GGA-PBE run on Eu2O2(SO4) (space group C2/c) finished: spin moment per Eu atom = 6.04 Bohr magnetons, spin moment per O atom = 0.25 Bohr magnetons
B3LYP run on rocksalt SrSe (space group Fm-3m) finished: ε_inf = 4.50 [measured: electronic permittivity = 4.8 (rock-salt)]